First-principles data

## K5AuCl4 (space group C2/m)
r²SCAN results
static permittivity: 5.1

## RbLiZnO2 (space group I-4m2)
r²SCAN results
static permittivity: 12.1

## copper aluminium ditelluride (space group I-42d)
r2SCAN+D3(BJ) results
static permittivity: 10.0

## rubidium hexafluorotantalate(V) (space group Fm-3m), +2% strain along [001], no Poisson relaxation
SG4 results
static permittivity: 3.8